Calculated properties

r²SCAN + SOC gives hole carriers in AgAlCaF6 in P-31c (remark: The holes are so heavy that they may hop rather than move in bands, which the calculation assumes) a thermoelectric power at 600 K and a carrier density of 1e+18 cm⁻³ of 857 uV/K, a thermoelectric power at 600 K and a carrier density of 1e+19 cm⁻³ of 659 uV/K, a thermoelectric power at 600 K and a carrier density of 1e+20 cm⁻³ of 460 uV/K and a thermoelectric power at 600 K and a carrier density of 1e+21 cm⁻³ of 261 uV/K. r²SCAN + SOC gives conduction-band electrons in AlO6ScY2 in P2_1/c a thermoelectric power at 600 K and a carrier density of 1e+18 cm⁻³ of -638 uV/K, a thermoelectric power at 600 K and a carrier density of 1e+19 cm⁻³ of -441 uV/K, a thermoelectric power at 600 K and a carrier density of 1e+20 cm⁻³ of -248 uV/K and a thermoelectric power at 600 K and a carrier density of 1e+21 cm⁻³ of -90 uV/K. r²SCAN + SOC predicts that electrons in SrZrGe2O7 in C2 has a thermoelectric power at 600 K and a carrier density of 1e+18 cm⁻³ of -494 uV/K, a thermoelectric power at 600 K and a carrier density of 1e+19 cm⁻³ of -299 uV/K, a thermoelectric power at 600 K and a carrier density of 1e+20 cm⁻³ of -126 uV/K and a thermoelectric power at 600 K and a carrier density of 1e+21 cm⁻³ of -42 uV/K. r²SCAN + SOC gives holes in Sb2OSe2 in C2/m (remark: The undoped crystal's own electrons and holes change the coefficient by 10 μV/K or more up to 10¹⁹ per cm³ at 900 K, and the second set's often at heavier doping and lower temperature too. Those values, of which some even have their sign reversed, hang on the gap, and on giving electrons and holes the same relaxation time. r2SCAN usually makes a gap too narrow. HSE06 gives these bands a gap of 1.35 eV) a thermoelectric power at 600 K and a carrier density of 1e+18 cm⁻³ of 755 uV/K, a thermoelectric power at 600 K and a carrier density of 1e+19 cm⁻³ of 558 uV/K, a thermoelectric power at 600 K and a carrier density of 1e+20 cm⁻³ of 360 uV/K and a thermoelectric power at 600 K and a carrier density of 1e+21 cm⁻³ of 166 uV/K.